Calculated properties

1. MgBeTe2 (I-42d): r2SCAN+rVV10 ρ_calc 4.37 g/cc, energy relative to competing phases 38 meV per atom, crystal binding energy relative to isolated atoms 3.38 eV/atom
2. CsCaCrF6 (F-43m): r²SCAN ρ_calc 3.74 g/cc, energy relative to competing phases 55 meV per atom, crystal binding energy relative to isolated atoms 4.74 eV/atom
3. V2RhB2 (Cmmm): r²SCAN ρ_calc 7.52 g/cc, crystal binding energy relative to isolated atoms 6.14 eV/atom, density of states at the Fermi level 0.495 per eV per atom
4. TlHgOF3 (P4/nmm): GGA-PBE ρ_calc 9.04 g/cc, energy relative to competing phases 61 meV per atom, crystal binding energy relative to isolated atoms 2.71 eV/atom, density of states at the Fermi level 0.11 per eV per atom
5. Mn2V3O8 (R-3): r²SCAN ρ_calc 4.43 g/cc, energy relative to competing phases 87 meV per atom, crystal binding energy relative to isolated atoms 5.70 eV/atom
6. delafossite CuScO2 (R-3m): r²SCAN ρ_calc 4.59 g/cc, energy relative to competing phases 9 meV per atom, crystal binding energy relative to isolated atoms 5.99 eV/atom
7. ScIr3B2 (P-62m): GGA-PBE ρ_calc 13.67 g/cc, energy relative to competing phases -4 meV per atom, crystal binding energy relative to isolated atoms 7.06 eV/atom, density of states at the Fermi level 0.30 per eV per atom
8. KTi2F6 (P4/nmm): r2SCAN+U ρ_calc 3.01 g/cc, energy relative to competing phases 41 meV per atom
9. ordered PI0.5Br0.5Cl3 (Cm): r2SCAN+D4 ρ_calc 2.39 g/cc, energy relative to competing phases 78 meV per atom
10. Cu3Se2S6 (R-3): r2SCAN+rVV10 ρ_calc 4.51 g/cc, crystal binding energy relative to isolated atoms 3.36 eV/atom, density of states at the Fermi level 0.698 per eV per atom
11. (H3O)Li2(HSO4)(SO4)·H2O (P1): r²SCAN ρ_calc 2.25 g/cc, energy relative to competing phases 15 meV per atom, crystal binding energy relative to isolated atoms 4.02 eV/atom
12. U2BC (C2/m): r²SCAN ρ_calc 14.93 g/cc, energy relative to competing phases 67 meV per atom, crystal binding energy relative to isolated atoms 6.52 eV/atom, density of states at the Fermi level 1.16 per eV per atom
13. LaRhGe (Pnma): r²SCAN ρ_calc 8.52 g/cc, energy relative to competing phases 30 meV per atom, crystal binding energy relative to isolated atoms 5.37 eV/atom, density of states at the Fermi level 0.31 per eV per atom
14. SiO2 (Immm): GGA-PBE ρ_calc 1.46 g/cc, energy relative to competing phases 100 meV per atom, crystal binding energy relative to isolated atoms 6.29 eV/atom [lab value: SiO2 (hexagonal): density 2650 kg/m³ (298 K); SiO2 (α): cohesive energy 1851 kJ/mol (0 K, from formation enthalpies)]
15. Cs4Ti2Si2S11 (P1), NM calculation: r2SCAN+rVV10 ρ_calc 3.02 g/cc, crystal binding energy relative to isolated atoms 4.25 eV/atom
16. Tl5InTe4 (P4/nbm): r2SCAN+rVV10 ρ_calc 6.97 g/cc, crystal binding energy relative to isolated atoms 2.71 eV/atom
17. P2NHF4 (C2/c): r2SCAN+D4 ρ_calc 2.16 g/cc, energy relative to competing phases 140 meV per atom
18. PdSn (P213): r²SCAN ρ_calc 9.99 g/cc, crystal binding energy relative to isolated atoms 4.04 eV/atom, density of states at the Fermi level 0.166 per eV per atom
19. Ba2MnSbO6 (I4/mmm): r2SCAN+U+rVV10 ρ_calc 6.83 g/cc
20. KB6 (Pm-3m): GGA-PBE ρ_calc 2.29 g/cc, energy relative to competing phases -2 meV per atom, crystal binding energy relative to isolated atoms 5.51 eV/atom, density of states at the Fermi level 0.20 per eV per atom [lab value: density 2.28 g/cm³ (cubic)]
21. BaAcSbO4 (I4mm): r²SCAN ρ_calc 6.79 g/cc, crystal binding energy relative to isolated atoms 5.37 eV/atom
22. CaNi2Zn3 (P6/mmm): r²SCAN ρ_calc 6.36 g/cc, crystal binding energy relative to isolated atoms 2.94 eV/atom, density of states at the Fermi level 0.502 per eV per atom
23. CsCl-type LuIr: r²SCAN ρ_calc 16.43 g/cc, crystal binding energy relative to isolated atoms 6.74 eV/atom, density of states at the Fermi level 0.31 per eV per atom
24. Ba2LaAuO6 (C2/m): r²SCAN ρ_calc 7.39 g/cc
25. FeNbO4 (P-421m): r2SCAN+U ρ_calc 5.29 g/cc, energy relative to competing phases 23 meV per atom
26. Al3CrO6 (R-3): r2SCAN+U ρ_calc 4.32 g/cc, energy relative to competing phases 9 meV per atom
27. Ni2Be3Si (P-3m1): GGA-PBE ρ_calc 5.04 g/cc, energy relative to competing phases 42 meV per atom, crystal binding energy relative to isolated atoms 4.55 eV/atom, density of states at the Fermi level 0.25 per eV per atom
28. Cu2SnTe3 (Imm2): r2SCAN+rVV10 ρ_calc 6.16 g/cc, crystal binding energy relative to isolated atoms 3.36 eV/atom, density of states at the Fermi level 0.067 per eV per atom [lab value: Cu2SnTe3 (cubic, F-43m): density 6.29 g/cm³ (calculated from X-ray cell)]
29. Hf2NiPt (P21/m), NM calculation: r²SCAN ρ_calc 14.58 g/cc, crystal binding energy relative to isolated atoms 6.62 eV/atom, density of states at the Fermi level 0.525 per eV per atom
30. CsCl-type RbI: r²SCAN ρ_calc 4.05 g/cc, energy relative to competing phases 27 meV per atom, crystal binding energy relative to isolated atoms 2.70 eV/atom [lab value: RbI (Fm-3m): cohesive energy 2.7 eV per atom; RbI (rock salt, Fm-3m): density 3.551 g/cm³ (single crystal, 295 K, X-ray)]
31. MgBeSiO4 (I-4): r²SCAN ρ_calc 2.85 g/cc
32. ScNiGa5 (P4/mmm): r²SCAN ρ_calc 6.73 g/cc, energy relative to competing phases -7 meV per atom, crystal binding energy relative to isolated atoms 3.73 eV/atom, density of states at the Fermi level 0.34 per eV per atom